Task: estimate the r2SCAN result for monoclinic ordered Co$_2$Si$_{0.75}$Ge$_{0.25}$ (Pm, #6).
Answer: theoretical E$_g$ 0.0 eV

Task: estimate the MACE-MPA-0 (machine-learned potential) result for rhombohedral Sn$_2$SO$_3$ (R$\bar{3}$m, #166).
Answer: average volume per atom 17 A^3/atom